DFT results

Task: estimate the DFT (r2SCAN) result for vacancy-assisted rhodium migration in NiAl (nickel monoaluminide) [Pm-3m, #221] (on Ni's site, paired with a vacancy of Ni).
Answer: Bader charge of Rh (in the lowest state) -2.83 e, magnetic moment of Rh (in the lowest state) 0.0 μB, relaxation volume (in the lowest state) 0.7 Å³, shortest Rh-Al distance (in the lowest state) 2.52 Å and shortest Rh-Ni distance (in the lowest state) 2.85 Å

Q: What does PBE0-D3(BJ)//ωB97X-D3(BJ) give for the gas-phase ion-pair formation e⁻ + Al(EtCp)Me2 → Al(EtCp)Me⁺ + CH3⁻ + e⁻ (remark: not checked against measurements)?
A: The thermochemical threshold energy at 0 K is 8.14 eV.

Q: What does LAK on r2SCAN geometries give for an O atom (neighbours In at 2.10 Å (which has 5 O), In at 2.25 Å (4 O), In at 2.41 Å (6 O), In at 2.42 Å (6 O); 2.83 Å from the defect) at an O vacancy (charge +1; the missing O was bonded to 3 In; nearest metals In at 2.1 Å, In at 2.5 Å, In at 2.6 Å, In at 3.1 Å and In at 3.3 Å) in a-In-Zn-O (cation ratio In:Zn = 5:1) (remark: not checked against measurements; a learned potential made the glass; it may ionize in a larger cell; this form is never the stable one in HSE06)?
A: The isotropic ¹⁷O hyperfine coupling is -81.0 MHz, the principal ¹⁷O hyperfine value (smallest in size) is -67.0 MHz, the principal ¹⁷O hyperfine value (middle in size) is -67.0 MHz and the principal ¹⁷O hyperfine value (largest in size) is -109 MHz.

Task: estimate the harmonic transition-state theory on rev-vdW-DF2 result for the reaction Mo((CH3)3CN)2* → Mo((CH3)3CN)* + (CH3)3CN* on Si-terminated hexagonal MoSi2(10-11) (remark: this method missed its lab check on barriers).
Answer: log10 of the forward rate constant in s⁻¹ (200 °C) 6.5, log10 of the forward rate constant in s⁻¹ (300 °C) 7.7, log10 of the forward rate constant in s⁻¹ (400 °C) 8.5 and log10 of the backward rate constant in s⁻¹ (300 °C, per site at unit coverages) 3.5

Q: What does r2SCAN+rVV10 give for perovskite SrTiO3 with 1 Ga for Ti and 1 F for O in 8 formula units (lowest arrangement found, stress-free, space group Pm, pseudocubic axes a ≤ b ≤ c) (remark: not checked against measurements; the cell is polar, so this may be a frozen ferroelectric's response; its symmetry isn't settled; omits the quantum motion that keeps real SrTiO3 non-polar; includes local shifts around the defects)?
A: The ionic polarization from formal charges is 9.2 μC/cm².

Task: estimate the B2GP-PLYP-D3(BJ)//ωB97X-D3(BJ) result for the electron-attachment-induced cleavage of vapor-phase SeOBr2 into neutral SeOBr and the atomic bromine anion (remark: not checked against measurements).
Answer: thermochemical threshold energy at 0 K -1.54 eV

Task: estimate the rev-vdW-DF2 result for the splitting of SiH3SiH2SiH2* into SiH2SiH2* and SiH3* on the C54-TiSi2(111) surface with silicon as the outermost layer.
Answer: Si-Si distance in the transition state (breaking bond) 2.59 Å, magnitude of the transition state's imaginary frequency (rigid slab) 95 cm-1, net Bader charge on the adsorbate in the transition state -0.71 e and zero-point correction to the forward barrier 0.00 eV

Q: What does r2SCAN with half a core hole give for an O atom (neighbours Ga at 1.81 Å (which has 4 O), Zn at 1.88 Å (4 O), Zn at 1.91 Å (4 O); 2.96 Å from the defect) at an O vacancy (charge +2; the missing O was bonded to 1 Ga and 3 Zn; nearest metals Zn at 2.0 Å, Zn at 2.5 Å, Zn at 2.7 Å, Ga at 2.8 Å and Ga at 3.1 Å) in amorphous In-Ga-Zn oxide (In:Ga:Zn = 1:3:6) (1 eV broadening, energy scale calibrated to ZnO's measured peak) (remark: not checked against measurements; a learned potential made the glass; includes a lasting rearrangement of the glass)?
A: The peak cross-section of the O K-edge absorption (1st of 4 peaks) is 1.01 Mb, the peak cross-section of the O K-edge absorption (2nd of 4 peaks) is 0.95 Mb, the peak cross-section of the O K-edge absorption (3rd of 4 peaks) is 0.74 Mb and the peak cross-section of the O K-edge absorption (4th of 4 peaks) is 0.60 Mb.

Q: What does ωB97X-D3(BJ) give for the reactant complex of the gas-phase protolysis Ir(MeCp)(chd) + HCl → Ir(chd)Cl + MeCpH (singlet; MeCpH: 1-methylcyclopentadiene, chd: 1,3-cyclohexadiene)?
A: The Ir-C distance (bond that the reaction breaks) is 2.18 Å, the Ir-C Mayer bond order (bond that the reaction breaks) is 2.10, the H-Cl distance (bond that the reaction breaks) is 1.30 Å, the H-Cl Mayer bond order (bond that the reaction breaks) is 0.90, the Ir-Cl distance (bond that the reaction forms) is 3.83 Å and the Ir-Cl Mayer bond order (bond that the reaction forms) is 0.03.

Q: What does DFT (r2SCAN) give for an interstitial hydrogen atom next to the nitrogen self-interstitial in GaN (gallium mononitride) (charge 0, C1 symmetry, local vibrational mode: the 5th highest of 8)?
A: The harmonic wavenumber is 824 cm-1, the harmonic wavenumber (D in place of the defect's H) is 801 cm-1 and the harmonic wavenumber (¹⁵N in place of ¹⁴N at the defect's N) is 802 cm-1.

Task: estimate the a collision-limit estimate on CCSD(T)//PBE0-D3(BJ) result for the gas-phase reaction VCl3(NiPr2) → VCl3 + NiPr2 (remark: not checked against measurements; the program warned about an electronic state).
Answer: log10 of an upper bound on the high-pressure rate constant in s⁻¹ (200 °C) -14.8, log10 of an upper bound on the high-pressure rate constant in s⁻¹ (300 °C) -8.7 and log10 of an upper bound on the high-pressure rate constant in s⁻¹ (400 °C) -4.4

Task: estimate the DFT (PBEsol) result for scandium-doped HfO2 in the polar Pca2_1 phase, Sc on 12.5% of cation sites with compensating V_O on 3.12% of O sites (stress-free, one quasi-random Hf28Sc4O62 cell) (remark: not checked against measurements).
Answer: Hill bulk modulus 210 GPa and Hill shear modulus 98 GPa

Q: What does ωB97M-V//r2SCAN+rVV10 with a CCSD(T) cluster correction give for the reaction O-SiH(NMe2)2* + OH → O-Si(NMe2)2(OH)* + H (ligand's substitution by a radical; following O-H* + SiH(NMe2)3 → O-SiH(NMe2)2* + HNMe2; the grafted Si is bonded to one O of the surface) on hydroxylated (101) surface of α-cristobalite SiO2, 4.9 OH nm⁻², all single silanols (1.63 nm² cell) (remark: not checked against measurements)?
A: The reaction energy (from the separated reactants to the separated products) is -1.65 eV, the reaction energy (from the separated reactants to the adsorbed products, before desorption) is -1.63 eV and the desorption energy of the gaseous product is -0.02 eV.

Q: What does hybrid DFT (HSE06) give for Mn on Si's site in beta-Si3N4 [P63/m] (net spin 2 μB at charge +1 and 3 μB at charge 0) (remark: such barriers missed their lab check, and real ones can be far lower)?
A: The classical capture barrier from the configuration-coordinate curves (hole capture at charge 0) is 0.01 eV and the Marcus capture barrier (hole capture at charge 0) is 0.01 eV.

Q: What does rev-vdW-DF2 give for NiHCl* → NiCl* + H* on Ni(111) (remark: this method missed its lab check)?
A: The activation barrier from the adsorbed reactant is 0.23 eV.

Q: What does HSE06 on r2SCAN geometries give for a Zn atom (bonded to 4 O; 3.07 Å from the defect) at interstitial H (charge -1; as a hydroxyl; nearest metals Zn at 2.3 Å, Zn at 2.3 Å, Zn at 2.6 Å, Zn at 2.7 Å and Zn at 2.9 Å) in amorphous In-Zn oxide (In:Zn = 1:5) (remark: such values missed their lab check; a learned potential made the glass; it may ionize in a larger cell; metals trap two of the electrons, and in HSE06 such forms are almost never as stable as charge +1)?
A: The quadrupole coupling C_Q of ⁶⁷Zn is 21.6 MHz.